DFT results

PBE gives R-phase BiFeO3 (+1.6% axial strain in the [0001] direction) (remark: not the ground state) a magnetic moment of 0.81 μB/atom. As measured, BiFeO3 (perovskite) has a saturation moment per atom of 0.01 μB (in a saturating field, 5 K, weak ferromagnetism of canted antiferromagnet, epitaxial film, SQUID magnetometry).